Compound, Space group, System, Method, Remark, E_form [eV]
MoGaAs, Fmm2, "neutral Mo vacancy, under +0.8% of biaxial strain in the (110) plane, 27-atom cell, from the pure elements", rev-vdW-DF2, doubtful: it includes the strain energy of another functional's geometry, 1.6